Computed values

VPdTe4 (space group Cm), sheet, 1 layer by r²SCAN+D3(BJ) → N(E) within ~0.2 eV of EF 0.302 states/eV per atom, DOS spin polarization near EF -13.36 %, largest on-site spin moment 1.483 Bohr magnetons
Ag₅Cu₃(112̄0) surface (space group R3m, no. 160), film thickness 4.2 Å by DFT-PBEsol → N(E) within ~0.2 eV of EF 0.315 states/eV per atom
PtZn₃, (100)-oriented slab, thickness ≈ 8 Å, Pd substituted for the outermost Pt by rev-vdW-DF2 (remark: doubtful) → N(E) within ~0.2 eV of EF 0.267 states/eV per atom
Mg₈Au₃Sn₂(010) surface (space group Cmmm, no. 65), film thickness 20.5 Å by mBEEF → N(E) within ~0.2 eV of EF 0.424 states/eV per atom
L12 PuPd₃(111) surface, film thickness 9.3 Å by vdW-DF-cx → N(E) within ~0.2 eV of EF 5.939 states/eV per atom
WNi2 (space group Immm), (110) surface, 10.6 Å film by v2-sregTM → N(E) within ~0.2 eV of EF 0.716 states/eV per atom
PtCu3 (space group I4/mmm) by DFT-HSE06 → N(E) within ~0.2 eV of EF 0.222 states/eV per atom, avg. Fermi velocity vF 10.65 10⁵ m/s
Mg5Pt6Al (space group Immm), (001) surface, 18.7 Å film by r²SCAN+SOC → N(E) within ~0.2 eV of EF 0.330 states/eV per atom
full-Heusler MnPd₂Sn by DFT-r2SCAN → N(E) within ~0.2 eV of EF 0.377 states/eV per atom, avg. Fermi velocity vF 8.399 10⁵ m/s, DOS spin polarization near EF -9.76 %, largest on-site spin moment 4.293 Bohr magnetons; vs observed: ordered moment 4.2 μB (for Mn)
ZrCuGa(112̄0) surface (space group P6̄m2, no. 187), film thickness 8.3 Å by DFT-PBEsol (remark: doubtful: the cells may differ in a second way, such as a distortion that only some of them made, so their differences needn't come from the stated change) → N(E) within ~0.2 eV of EF 0.859 states/eV per atom
Hf₄PdCu (space group P4/mmm, no. 123) by HSEsol → N(E) within ~0.2 eV of EF 0.517 states/eV per atom
Ra2Sn (space group Fm-3m), (111) surface, 9.8 Å film by WC → N(E) within ~0.2 eV of EF 0.705 states/eV per atom
AuCu5 (space group Cmmm), (100) surface, 9.2 Å film by rMS-RPBEl (remark: doubtful: the k-mesh, or the interpolation on it, may be too coarse) → N(E) within ~0.2 eV of EF 0.418 states/eV per atom
CaPdNiP₂, (100)-oriented slab, around 8 Å in thickness by DFT-r2SCAN → N(E) within ~0.2 eV of EF 0.403 states/eV per atom
NbWAl₆ (space group C2/m, no. 12) by AM05 → N(E) within ~0.2 eV of EF 0.432 states/eV per atom
iridium monoboride (IrB) (space group Cmcm, no. 63), (100) slab, film thickness 10.1 Å by DFT-PBEsol → N(E) within ~0.2 eV of EF 0.341 states/eV per atom
Mg₃VRh₄ (space group R3̄m, no. 166) by DFT-HSE06 → N(E) within ~0.2 eV of EF 0.384 states/eV per atom
CoPd₂(100) surface (space group C2/m, no. 12), film thickness 9.7 Å by HISS (remark: doubtful: the cells may be in different spin or electronic states, so their differences needn't come from the stated change) → N(E) within ~0.2 eV of EF 0.258 states/eV per atom, DOS spin polarization near EF -19.77 %, largest on-site spin moment 2.529 Bohr magnetons
W₂MoGe₃Si₃(110) surface (space group I4mm, no. 107), film thickness 6.9 Å by DFT-r2SCAN → N(E) within ~0.2 eV of EF 0.653 states/eV per atom
ZrNb2C2, (100) film, about 10 Å thick (on the ordered crystal's own axes), with Ge for the outermost C by HISS → N(E) within ~0.2 eV of EF 0.321 states/eV per atom
Nb₆Mo₅Mn(001) surface (space group Immm, no. 71), film thickness 6.7 Å by HISS → N(E) within ~0.2 eV of EF 0.806 states/eV per atom
LaMnTiGe2 (space group I-4m2) by DFT-r2SCAN (remark: doubtful) → N(E) within ~0.2 eV of EF 0.628 states/eV per atom, DOS spin polarization near EF -32.76 %, largest on-site spin moment 3.368 Bohr magnetons
YAuBi₂, (101)-oriented slab, ~8 Å thick ({112} of the parent tetragonal lattice), outermost Bi replaced by P by DFT-PBEsol → N(E) within ~0.2 eV of EF 0.499 states/eV per atom
Fe₄ZnGa (space group C2/m, no. 12) by optB88-vdW → N(E) within ~0.2 eV of EF 0.404 states/eV per atom, DOS spin polarization near EF 16.63 %, largest on-site spin moment 2.262 Bohr magnetons
TiTaW(112̄0) surface (space group P3m1, no. 156), film thickness 11.3 Å by DFT-HSE06 → N(E) within ~0.2 eV of EF 0.778 states/eV per atom
TiPt2 (space group Immm), (010) surface, 7.5 Å film by DFT-HSE06 → N(E) within ~0.2 eV of EF 0.675 states/eV per atom
Ni₂AuIn₂(100) surface (space group P4/mbm, no. 127), film thickness 3.4 Å by vdW-DF3-opt2 → N(E) within ~0.2 eV of EF 0.816 states/eV per atom
Ti₄AuAsN₂(112̄0) surface (space group P6̄m2, no. 187), film thickness 4.6 Å by DFT-HSE06 → N(E) within ~0.2 eV of EF 0.353 states/eV per atom
titanium(IV) telluride (TiTe₂) (space group R3̄m, no. 166), two-dimensional (2D) nanosheet, layer count 2 by r²SCAN+D3(BJ) → N(E) within ~0.2 eV of EF 0.406 states/eV per atom
Ca₂MgNi₂(100) surface (space group Immm, no. 71), film thickness 6.2 Å by OFR2 (remark: doubtful) → N(E) within ~0.2 eV of EF 0.559 states/eV per atom
Nb2VAu (space group P4/mmm), (110) surface, 6.8 Å film by MGGAC → N(E) within ~0.2 eV of EF 0.824 states/eV per atom
Ti₂Ge (space group I4/mcm, no. 140) by WC → N(E) within ~0.2 eV of EF 0.540 states/eV per atom